DFT results

crystal; symmetry; method; result
HfZnCdS₄; #74; r²SCANh; "calculated least direct gap 1.62 eV; density 5.38 g/cm³; energy above competing phases 92 meV/atom"
Li₂Ge₂Te₃; #166; HSE06; calculated least direct gap 1.55 eV
Al₄GeO₈; #4; HSE06; "calculated least direct gap 5.05 eV; calculated band gap with spin-orbit coupling 5.05 eV"
HfTiO2; Imm2; r²SCAN+U; calculated least direct gap 0.11 eV
La3CI6; P-1; HSE06; calculated least direct gap 1.25 eV
Cd3Ga2As2Se2S; Cm; r2SCAN; calculated least direct gap 0.87 eV
Bi₄Au₃Y₃; #220; HSE06; calculated least direct gap 0.92 eV
Ga₁₃Sb₈P₅; #82; HSE06; calculated least direct gap 1.26 eV